First-principles data

Compound & Symmetry & System & Method & Remark & Result \\
\hline
ZrAl$_{3}$ & #139 & D0₂₃, sheared on (001) toward [110] under pure shear stress, all other stresses relaxed & PBEsol & - & shear stress (true) at 19% applied shear strain 12.7 GPa; shear stress (true) at 21% applied shear strain 12.4 GPa; shear stress (true) at 24.5% applied shear strain 11.2 GPa \\
Ag$_{3}$Sn & #59 & D0ₐ-type (b < c < a), shear on the (010) plane in the [001] direction, all other stresses relaxed to zero & r²SCAN & - & shear stress (true) at 1.4% applied shear strain 0.43 GPa; shear stress (true) at 3.5% applied shear strain 1.03 GPa; shear stress (true) at 7% applied shear strain 1.82 GPa; shear stress (true) at 8.8% applied shear strain 2.07 GPa; shear stress (true) at 9.6% applied shear strain 2.16 GPa; shear stress (true) at 10.5% applied shear strain 2.20 GPa \\
InP & #216 & periodically ordered alloy containing 1 C_P per 8 P lattice sites, cell formula In$_{8}$P$_{7}$C, SG F-43m, charge 0, shear plane (111), shear direction [11-2], other σ$_{ij}$ = 0 & RPBE & - & shear stress (true) at 21% applied shear strain 3.29 GPa; shear stress (true) at 24.5% applied shear strain 3.59 GPa; shear stress (true) at 28% applied shear strain 3.82 GPa; shear stress (true) at 31.5% applied shear strain 3.99 GPa; shear stress (true) at 35% applied shear strain 4.06 GPa; shear stress (true) at 36.8% applied shear strain 4.06 GPa \\
TaN & #189 & ε-phase, shear system (11-20)[0001], fully relaxed except for the applied shear stress & PBEsol & - & shear stress (true) at 19.2% applied shear strain 26.5 GPa; shear stress (true) at 21% applied shear strain 25.1 GPa \\
ZnTe & #216 & sheared along [11-2] on (111), cell otherwise free to relax & r²SCAN & - & shear stress (true) at 42% applied shear strain 3.70 GPa; shear stress (true) at 45.5% applied shear strain 3.84 GPa; shear stress (true) at 49% applied shear strain 3.97 GPa; shear stress (true) at 52.5% applied shear strain 4.08 GPa; shear stress (true) at 56% applied shear strain 4.17 GPa; shear stress (true) at 57.8% applied shear strain 4.09 GPa \\
WS$_{2}$ & #194 & 2H structure, (10-10)[-12-10] shear strain applied, other strain components free to relax & r²SCAN+rVV10 & past the first instability in r2SCAN+rVV10 & shear stress (true) at 14% applied shear strain 11.5 GPa; shear stress (true) at 17.5% applied shear strain 12.9 GPa; shear stress (true) at 21% applied shear strain 13.4 GPa; shear stress (true) at 24.5% applied shear strain 13.3 GPa; shear stress (true) at 28% applied shear strain 12.5 GPa \\
InAs & #216 & sheared along [110] on (001), cell otherwise free to relax & r²SCAN & - & shear stress (true) at 21% applied shear strain 6.75 GPa; shear stress (true) at 24.5% applied shear strain 7.38 GPa; shear stress (true) at 28% applied shear strain 7.81 GPa; shear stress (true) at 31.5% applied shear strain 7.97 GPa; shear stress (true) at 35% applied shear strain 7.84 GPa; shear stress (true) at 38.5% applied shear strain 2.28 GPa \\
HfS$_{2}$ & #164 & 1T, (0001)[1-100] shear deformation, relaxed-stress conditions for all other components & r²SCAN+rVV10 & the indices depend on the axes' setting, which may be turned 180° about c from the usual one & shear stress (true) at 1.4% applied shear strain 0.13 GPa; shear stress (true) at 3.5% applied shear strain 0.30 GPa; shear stress (true) at 5.2% applied shear strain 0.39 GPa; shear stress (true) at 6.1% applied shear strain 0.41 GPa; shear stress (true) at 7% applied shear strain 0.44 GPa; shear stress (true) at 8.7% applied shear strain 0.45 GPa \\
CuI & #216 & sheared along [1-10] on (111), cell otherwise free to relax & PBEsol & - & shear stress (true) at 1.4% applied shear strain 0.17 GPa; shear stress (true) at 3.5% applied shear strain 0.42 GPa; shear stress (true) at 7% applied shear strain 0.84 GPa; shear stress (true) at 10.5% applied shear strain 1.23 GPa; shear stress (true) at 14% applied shear strain 1.59 GPa; shear stress (true) at 17.5% applied shear strain 1.91 GPa \\
Si$_{3}$N$_{4}$ & #159 & α-Si$_{3}$N$_{4}$-type structure, sheared in the [-12-10] direction on (0001) planes, other five stress components relaxed & PBEsol & the indices depend on the axes' setting, which may be turned 180° about c from the usual one & shear stress (true) at 1.4% applied shear strain 1.70 GPa; shear stress (true) at 3.5% applied shear strain 4.23 GPa; shear stress (true) at 7% applied shear strain 8.41 GPa; shear stress (true) at 10.5% applied shear strain 12.5 GPa; shear stress (true) at 14% applied shear strain 16.5 GPa; shear stress (true) at 17.5% applied shear strain 20.2 GPa \\
CoSn & P6/mmm & CoSn-type structure, in shear on (0001) along [-12-10], other stresses relaxed & PBEsol & - & shear stress (true) at 21% applied shear strain 11.7 GPa; shear stress (true) at 24.5% applied shear strain 12.2 GPa; shear stress (true) at 28% applied shear strain 12.2 GPa; shear stress (true) at 31.5% applied shear strain 12.1 GPa; shear stress (true) at 35% applied shear strain 11.7 GPa \\
BaF$_{2}$ & #225 & fluorite, sheared on the (001) plane in the [100] direction, all other stresses relaxed to zero & r²SCAN & - & shear stress (true) at 21% applied shear strain 5.39 GPa; shear stress (true) at 24.5% applied shear strain 6.18 GPa; shear stress (true) at 28% applied shear strain 6.86 GPa \\